{"compound": "Hf2TiSnTe5S3", "space_group": "Pm", "method": "vdW-DF-cx", "remark": "doubtful: it includes the strain energy of another functional's geometry", "excess enthalpy over a mechanical mixture of P2/m Hf₂TiSnS₈ and P2/m Hf₂TiSnTe₈ [meV/atom]": 32.44}